First-principles data

(10-14) ZnNiO2 surface [R-3m, no. 166] by r2SCAN+U => surface energy 0.98 J/m2
(0 1 1) Bi24O33(AsO4)2 surface [P222, no. 16] by r²SCAN => surface energy 0.53 J/m2
(01-12) La2Pd3Si surface [R-3m, no. 166] by r²SCAN => surface energy 1.00 J/m2
(4 1 1) FeCo8 surface [I4/mmm, no. 139] by r²SCAN => surface energy 2.64 J/m2
(2 2 -1) m-lanthanum orthoniobate surface by r2SCAN+rVV10 => surface energy 1.18 J/m2
(10-10) V4SiC3 surface [P63/mmc, no. 194] by r²SCAN => surface energy 1.72 J/m2
Li2GeTe3 [Cmc21], (010) surface by r2SCAN+rVV10 => surface energy 0.31 J/m2
(3 1 0) Sc3AsTe3 surface [Pm-3m, no. 221] by r2SCAN+rVV10 (remark: perhaps lowered by a distortion) => surface energy 0.62 J/m2